DFT results

We ran HSE on As substituting for P in V3P in Pm-3n (1 in 8) and found that its ΔE_sub is 0.78 eV. When a Si_{P} center (site 1 of 4) in In2PAs in R3m, No. 160 (1 in every 12 substituted) is calculated with r²SCAN, the ΔE_sub is 1.81 eV. We ran PET-OMat-S (machine-learned potential) on a Se_{As} center (site 2 of 3) in InAl5N3As3 in Cm, No. 8 (1 in every 9 substituted) and found that its ΔE_sub is -0.70 eV. We ran GGA-PBEsol on Ge substituting for Al (12-fold site) in Al3C in R-3m (1 in 21) and found that its ΔE_sub is -0.13 eV. We ran HSE on a Ni_{Pt} center in TiTaPtAl3 in Amm2, No. 38 (1 in every 6 substituted) and found that its ΔE_sub is 1.40 eV. We ran PET-OMat-S (machine-learned potential) on a Co_{Fe} center (13-fold site) in Fe2Si in P-62m, No. 189 (1 in every 18 substituted) and found that its ΔE_sub is 0.03 eV. We ran HSE on a Zn_{Pt} center in Mg5YPt in Cmcm, No. 63 (1 in every 6 substituted) and found that its ΔE_sub is 2.42 eV. When an Ag_{Co} center in L12 VCo3 (1 in every 24 substituted) is calculated with optPBE-vdW, the ΔE_sub is 1.99 eV. We ran PET-MAD-S 1.6 (machine-learned potential) on a Lu_{Zr} center (7-fold site) in Zr5Te4 in I4/m, No. 87 (1 in every 15 substituted) and found that its ΔE_sub is -0.24 eV. We ran HSE on Ti substituting for Zn in stannite Cu2ZnSiTe4 in I-42m (1 in 5) (remark: doubtful: it includes the strain energy of another functional's geometry) and found that its ΔE_sub is -0.05 eV. When Si substituting for P (site 3 of 4) in InAl6P4As3 in R3m (1 in 12) is calculated with r²SCAN, the ΔE_sub is 2.55 eV. When a Ba_{K} center in KAs2 in C2/m, No. 12 (1 in every 12 substituted) is calculated with rev-vdW-DF2 (remark: doubtful: it includes the strain energy of another functional's geometry), the ΔE_sub is -0.42 eV. When a Ga_{Au} center (11-fold site) in Au2Zn3Sn2 in P63/mmc, No. 194 (1 in every 12 substituted) is calculated with PET-OMAD-S (machine-learned potential), the ΔE_sub is 1.03 eV. When a Ta_{Zn} center in hexagonal ZnSe (1 in every 24 substituted) is calculated with PET-OMat-S (machine-learned potential), the ΔE_sub is 3.23 eV. When K substituting for Cs in CsCaAt3 in P63/mmc (1 in 6) is calculated with r2SCAN+rVV10 (remark: doubtful: it includes the strain energy of another functional's geometry), the ΔE_sub is 0.69 eV. When a Sn_{Bi} center in Sc4BiAs2 in P21/m, No. 11 (1 in every 4 substituted) is calculated with vdW-DF2 (remark: doubtful: it includes the strain energy of another functional's geometry), the ΔE_sub is 0.12 eV. We ran r²SCAN on a H_{O} center (5-fold site) in Sr3SiO5 in P4/ncc, No. 130 (1 in every 20 substituted) and found that its ΔE_sub is 6.49 eV. We ran HSE on an Ag_{Rh} center (9-fold site) in Rh2Al5 in P63/mmc, No. 194 (1 in every 8 substituted) and found that its ΔE_sub is 4.21 eV. When Te substituting for S (site 1 of 3) in Cu3PS4 in Pmn21 (1 in 16) is calculated with TM (remark: doubtful: it includes the strain energy of another functional's geometry), the ΔE_sub is 1.19 eV. When an Ag_{Cu} center in HfCu4Al in F-43m, No. 216 (1 in every 16 substituted) is calculated with HSE, the ΔE_sub is 0.70 eV. We ran DFT-LDA on a Cd_{In} center in Zr5InPb3 in P63/mcm, No. 193 (1 in every 4 substituted) (remark: doubtful: it includes the strain energy of another functional's geometry) and found that its ΔE_sub is 0.39 eV. When a Ru_{Ir} center in HfMnIr2 in Fm-3m, No. 225 (1 in every 16 substituted) is calculated with GGA-PBEsol, the ΔE_sub is 0.32 eV. When Ti substituting for Zr (next to 4 Hf, 4 Zn and 4 Zr) in HfZr4Zn3 in P4/mmm (1 in 16) is calculated with PET-OMAD-S (machine-learned potential), the ΔE_sub is 0.14 eV. We ran r2SCAN+rVV10 on a W_{V} center in LaVO4 in P21/c, No. 14 (1 in every 4 substituted) and found that its ΔE_sub is 2.58 eV. When Ca substituting for Y in Y2IrNi in Fm-3m (1 in 16) is calculated with r²SCAN, the ΔE_sub is 0.88 eV. When a Zn_{Bi} center in Y2BiO2 in I4/mmm, No. 139 (1 in every 5 substituted) is calculated with r²SCAN, the ΔE_sub is 1.71 eV. When a Sb_{Ge} center in TiIrGe in P-6m2, No. 187 (1 in every 12 substituted) is calculated with HSE (remark: doubtful), the ΔE_sub is 0.84 eV. We ran SevenNet-l3i5 (machine-learned potential) on a Cu_{Ga} center (site 1 of 2) in hexagonal Ga2S3 (1 in every 12 substituted) and found that its ΔE_sub is 2.00 eV. When a Pt_{Cu} center in Ti5Cu in Cmmm, No. 65 (1 in every 6 substituted) is calculated with optB88-vdW (remark: doubtful: it includes the strain energy of another functional's geometry), the ΔE_sub is -2.07 eV. When a Br_{Cl} center in Na3InCl6 in R-3, No. 148 (1 in every 18 substituted) is calculated with SCAN (remark: doubtful: it includes the strain energy of another functional's geometry), the ΔE_sub is 0.42 eV. When Ge substituting for As (9-fold site) in CaRh6As4 in P-6m2 (1 in 12) is calculated with HSE, the ΔE_sub is -0.28 eV. When an Au_{Ga} center in chalcopyrite AgGaSe2 in I-42d, No. 122 (1 in every 8 substituted) is calculated with r²SCAN, the ΔE_sub is 2.88 eV.